First-principles data

At the HSE06 level, TiZrMo₄ (space group F-43m) shows a density of states within about 0.2 eV of the Fermi level of 0.394 states/eV per atom.